CrWN2 (space group Pmm2, No. 25), under biaxial strain of +1.6% in the (001) plane, other dimensions fixed; r²SCAN; computed electronic band gap: 0.00 eV
CeCoGeH (space group P4/nmm, No. 129); r²SCAN-L; computed electronic band gap: 0.00 eV
γ-InSe, -1.2% biaxial strain parallel to (10-10); LDA; computed electronic band gap: 0.24 eV; vs experiment: unstrained InSe (γ, R3m): band gap 1.26 eV (single crystal, 300 K, direct)
IrCo3CuAl3 (space group P4mm, No. 99); PBEsol+DMFT; computed electronic band gap: 0.00 eV
Co6Zn3Al2Ga (space group Cmmm, No. 65), keeping the Ir6Zn3Al2Ga lattice; GGA-PBEsol; computed electronic band gap: 0.00 eV
Sr2MnO3 (space group C2/c, No. 15), +2% biaxial strain parallel to (001); GGA-PBEsol (remark: not the ground state); computed electronic band gap: 0.38 eV
Ni2In-type CaH2, input structure in space group P63/mmc; B3PW91; computed electronic band gap: 2.05 eV
c-Hf3N4, under biaxial strain of +3% in the (110) plane, other dimensions fixed; rMS-RPBEl; computed electronic band gap: 1.15 eV; vs experiment: unstrained Hf3N4 (cubic (c-Hf3N4), I-43d): band gap 1.8 eV